Computed values

With r²SCAN ΔSCF on r²SCAN+rVV10 geometries, we obtain for a C atom (in C5H2F6O2; bonded to O and 2 C, and to O of the surface) of reacted hexafluoroacetylacetone (enol) (turned into C5H3F6O3 (with OH from the slab, on Ge)) on OH/H-terminated Ge(100)-(2×1) (one of each per dimer, all OH on the same side of the dimer row) (adsorbed at a surface density of 0.78 × 10¹⁴ per cm²) (remark: not checked against measurements; other products may be lower) a XPS chemical shift of C 1s referenced to C bound to O and 2 C in gaseous Hhfac, with bond lengths to heavy atoms of 1.23, 1.43 and 1.54 Å of -1.34 eV, an initial-state part of the C 1s shift (relative to C bonded to O and 2 C in gaseous Hhfac, 1.23, 1.43 and 1.54 Å from its heavy neighbours) of 0.15 eV and a final-state (screening) part of the C 1s shift (relative to C bonded to O and 2 C in gaseous Hhfac, 1.23, 1.43 and 1.54 Å from its heavy neighbours) of -1.49 eV.
With r²SCAN on PBEsol geometries, we obtain for a random distribution of Pt on the Cu sublattice of Cu in Fm-3m (12.0 defects per 100 lattice sites) an approx. Cu share of PDOS(EF) of 77 % and an approx. Pt share of PDOS(EF) of 23 %.
With LAK on r²SCAN geometries, we obtain for an O atom (bonded to 3 Ga; 2.51 Å from the defect) at an O vacancy (charge 0; the missing O was bonded to 3 Ga; nearest metals Ga at 1.4 Å, Ga at 1.5 Å, Ga at 2.8 Å, Ga at 3.2 Å and Ga at 3.3 Å) in amorphous Ga2O3 (a-Ga2O3) (remark: such values missed their lab check; a learned potential made the glass) an oxygen-17 quadrupolar coupling C_Q of 5.33 MHz.
With HSE06 on r²SCAN geometries, we obtain for an H atom (neighbours Zn at 1.65 Å (which has 3 O), Zn at 1.66 Å (3 O); nearest O at 2.86 and 2.92 Å) at an O vacancy holding one H (charge +1; as H on metal; the missing O was bonded to 1 Ga and 3 Zn; nearest metals Zn at 1.8 Å, Zn at 1.9 Å, Zn at 2.8 Å, Ga at 3.0 Å and Zn at 3.2 Å) in amorphous Ga-Zn oxide (Ga:Zn = 1:2) (remark: such values missed their lab check, which had only other elements; a learned potential made the glass; includes a lasting rearrangement of the glass; the sign means little, as η is near 1) an electric quadrupole coupling constant C_Q of the ²H nucleus of -0.048 MHz and an asymmetry parameter of the nuclear quadrupole interaction of 0.92.
With r²SCAN, we obtain for Ta segregated at the Σ5 (310)[001] symmetric tilt grain boundary in fcc Ir (most energetically favourable site, 1 impurity atom per 0.94 nm²) a distance between the tantalum solute and its closest iridium neighbor of 2.64 Å, a net atomic charge of the Ta solute (Bader) of 1.79 e and a Voronoi atomic volume of segregated Ta of 14.3 Å^3.
Calculations on amorphous Ru50Ta50 with one Ta atom replaced by P (unweighted average over sites) with RPBE on r²SCAN geometries (remark: not checked against measurements; a learned potential made the glass; only 2 sites gave a value; sites were chosen for an easy hop of the host's atom) yield an Em (hop into adjacent Ta vacancy) of 0.40 eV.
Calculations on a substitutional gold dopant in C in Fd-3m (charge +2, spin 1/2, about C3v symmetry, nucleus: Au with 7 C at 1.89 to 2.54 Å, part of the defect, 1.89 Å from the atom with the most spin) with HSE06 (remark: transition-metal guests' couplings missed their lab check; the orbital term is left out, and may be large) yield an isotropic hyperfine parameter a for ¹⁹⁷Au of -40.0 MHz and an axial hyperfine constant b of the ¹⁹⁷Au nucleus (where A∥ = a + 2b) of 39.3 MHz.
Calculations on a shorted capacitor of polar (Pca21) Hf0.5Zr0.5O2 (001) between Ta-ended TaN(111) electrodes (8 cation planes thick, ordered alloy, rock-salt TaN strained to fit the film, abrupt single-domain model, polarization counted from cubic fluorite, with 1/2 O removed and 1/2 N added for each outermost cation at its top interface, at the top electrode) with RPBE on r²SCAN+rVV10 geometries (remark: the same calculation in r2SCAN+rVV10 missed its lab check; an electrode reconstructed; a band edge is near the Fermi level in r2SCAN+rVV10, so carriers may spill into the film; electrons in the film probably pin an interface's barrier; includes any change in the interface's bonding) yield a ΔφBn on switching P from pointing toward the electrode to pointing away from it of 1.05 eV.
With LDA on r²SCAN+rVV10 geometries, we obtain for a Pca2_1 Hf0.5Zr0.5O2(111) ferroelectric capacitor with Ir(111) electrodes under short-circuit boundary conditions (10 cation layers thick, ordered alloy, fcc Ir strained to match the film, abrupt interfaces, single domain, polarization relative to cubic fluorite) (remark: the same calculation in r2SCAN+rVV10 missed its lab check; includes any change in the interface's bonding) a ΔφBn on switching P from pointing toward the electrode to pointing away from it of -0.13 eV.
Calculations on the vacancy–carbon complex (V_P–C_P) in ZB InP (charge 0, C1 symmetry, local vibrational mode: the 3rd highest of 3, mainly a stretch of In-C) with HSE06 at r²SCAN's lattice yield a vibrational wavenumber in the harmonic approximation using a cell with 64 sites and a single k point of 483 cm⁻¹.
With HSE06, we obtain for the zirconium–carbon complex (Zr_Hf–C_O) in monoclinic HfO2 in P21/c (charge +3, spin 1/2, on the O site with 3 Hf at a mean 2.08 Å, about C1 symmetry, nucleus: O with 4 Hf at 2.12 to 2.28 Å, 2.52 Å from the atom with the most spin) a ¹⁷O principal hyperfine coupling constant (smallest in magnitude) of -9.96 MHz, a principal component of A(¹⁷O) with the second-largest magnitude of -10.1 MHz, a largest-magnitude principal value of the ¹⁷O hyperfine tensor of -20.3 MHz and a core-polarization contribution to the ¹⁷O isotropic hyperfine coupling constant of 2.23 MHz.
Calculations on an O atom (bonded to 1 In, 1 Ga and 1 Zn at 1.89 to 2.07 Å) in amorphous InGaZnO_x (In/Ga/Zn molar ratio 1/4/1) (quenched, defect-free, sample ID 3) with r²SCAN (remark: such values missed their lab check; a learned potential made the glass) yield an oxygen-17 quadrupolar coupling C_Q of 4.93 MHz and an asymmetry parameter of the nuclear quadrupole interaction of 0.23.
With HSE06 ΔSCF on r²SCAN+rVV10 geometries, we obtain for a C atom (bonded to 3 H and B; C-B 1.62 Å) of intact adsorbed BMe3 on bare α-Al2O3(0001) (coverage 0.73 per nm²) (remark: its lab check passed, but had no case like this) a BE(C 1s) relative to E_vac of the surface prior to adsorption (single-line experimental calibration) of 288.50 eV.
With DD-PBE0 on r²SCAN+rVV10 geometries, we obtain for a perovskite (BaTiO3)_8 cell with N occupying 2 of the O positions and 1 more left vacant (most stable configuration found, fully relaxed cell, P1 symmetry) (remark: not checked against measurements) a calculated VBM–CBM gap of 2.98 eV.
Calculations on a Si atom (in C3H9Si; bonded to 3 C, and to O of the surface) of the adsorbed product of the step SiMe3(NMe2) → SiMe3* + NMe2* on bare α-quartz SiO2(0001), closed by siloxane bridges (coverage 0.70 per nm²) with HSE06 ΔSCF on r²SCAN+rVV10 geometries (remark: not checked against measurements; the product may have lower forms) yield a Si 2p3/2 core-level shift relative to Si bonded to N and 3 C in gas-phase SiMe3(NMe2) of 0.61 eV.
Calculations on the hydrogen–titanium complex (H_i–Ti_Al) in wurtzite AlN in P63mc (charge -2, spin 1, about Cs symmetry, nucleus: Al with 4 N at 1.80 to 1.91 Å, 3.15 Å from the atom with the most spin, mean of 2 alike) with r²SCAN on HSE06 geometries (remark: the isotropic part lacks core polarization) yield a ²⁷Al isotropic hyperfine coupling constant of 15.4 MHz and an axial part b of the aluminum-27 hyperfine interaction (A∥ = A_iso + 2b) of 0.77 MHz.
With B2GP-PLYP-D3(BJ)//ωB97X-D3(BJ), we obtain for dissociative electron capture by gaseous ScCl3(PH3) to form atomic chlorine and ScCl2(PH3)⁻ (a loose cluster of fragments) (remark: not checked against measurements) a thermochemical onset at 0 K of 4.67 eV.
With HSE06, we obtain for Ga on Zr's site next to Ti on Zr's site in monoclinic ZrO2 in P21/c (charge 0, spin 1/2, about C1 symmetry, nucleus: O with 1 Ti at 1.96 Å and 1 Zr at 2.15 Å, with the most spin) (remark: a lower, rearranged state exists) a p-orbital spin population in the atom's PAW sphere of 0.675 electrons.
With r²SCAN ΔSCF on r²SCAN+rVV10 geometries, we obtain for an N atom (in C11H22HfN3; bonded to 2 C and Hf) of reacted HfCp(NMe2)3 (split into C11H22HfN3 (on N and Si) and H (on N)) on bare (0001) face of beta-Si3N4 (adsorbed at a surface density of 0.67 × 10¹⁴ per cm²) (remark: not checked against measurements; the surface is metastable, as it has a lower form; other products may be lower) a N 1s CLS referenced to N bonded to 2 C and Hf in free CpHf(NMe2)3, average of 3 like atoms of 1.04 eV, an initial-state contribution to the N 1s core-level binding-energy shift relative to N bonded to 2 C and Hf in gaseous HfCp(NMe2)3, averaged over 3 such atoms of 2.09 eV and a final-state effect in the N 1s core-level binding energy shift with respect to N coordinated to 2 C and Hf in gas-phase (C5H5)Hf(NMe2)3, averaged over 3 such atoms of -1.05 eV.
Calculations on a Ge vacancy near the interface of SiO2 on Si0.5Ge0.5(001) strained to Si (9.0 Å into the Si0.5Ge0.5 from interface 2, at a site bonded to 2 Ge + 2 Si) with TASK (remark: one site in one model; a nearby site is lower; a lower state of another sort isn't counted; the defect moves or rebonds away from this site; not converged with the cell's size; the same calculation in HSE06 missed its lab check) yield a disproportionation energy U_eff for 2 D^q → D^(q+1) + D^(q−1), q = -2 of 0.98 eV and a disproportionation energy U_eff for 2 D^q → D^(q+1) + D^(q−1), q = -3 of 0.12 eV.
With r²SCAN+rVV10//rev-vdW-DF2, we obtain for SiH2I2(a) → SiHI2(a) + H(a) on Si-terminated TaSi2(10-12) predosed to a coverage of 7.9 Br atoms/nm² (in-plane cell area 1.53 nm²) (remark: the same calculation in rev-vdW-DF2 missed its lab check on clean surfaces' barriers; the surface itself rearranges; the layer has a lower arrangement that the search missed; the layer rearranges into a higher form than its reference, and a lower one may exist; may include a further rebuilding of the surface; the barrier may be far too high, as the top wasn't joined to the reactant; no saddle, as the path falls straight to the products) a maximum of the proposed path's energy profile (separately adsorbed products set to zero) of 1.83 eV.
Calculations on a freestanding (101)-oriented rutile GeO2 (P42/mnm) film 6 cation layers thick (2×1 surface supercell (46 Å²), each surface carrying 2 additional O as peroxo species) with one-shot HSE06 on r²SCAN+rVV10 orbitals and geometries (remark: not checked against measurements; the k-mesh can miss a band edge) yield a mean IE of the two faces of 8.54 eV, a mean of the top- and bottom-surface EAs of 6.03 eV and a calculated VBM–CBM gap (counting any surface states) of 2.52 eV.
Calculations on SiH2I on PF3-covered, Si-terminated CoSi2(111) (PF3 coverage 1.8 nm⁻²) (in-plane cell area 1.12 nm²) with rev-vdW-DF2 yield a net charge of the adsorbed species by Bader analysis of 0.00 e, a ΔWF on adsorption of 0.11 eV and a highest harmonic vibrational frequency of the adsorbate of 2090 cm⁻¹.
Calculations on a Si vacancy near the interface of nitridated SiO2 with the polar faces of 4H-SiC (1.3 Å into the 4H-SiC from interface 2, the C face, (000-1), of 4H-SiC against nitrided SiO2, at a site bonded to 2 C + 2 N) with TASK (remark: one site in one model; includes a wider rearrangement of the stack; the same calculation in HSE06 missed its lab check) yield a disproportionation energy U_eff for 2 D^q → D^(q+1) + D^(q−1), q = -1 of 0.85 eV, a disproportionation energy U_eff for 2 D^q → D^(q+1) + D^(q−1), q = -2 of 0.10 eV and a disproportionation energy U_eff for 2 D^q → D^(q+1) + D^(q−1), q = -3 of 1.11 eV.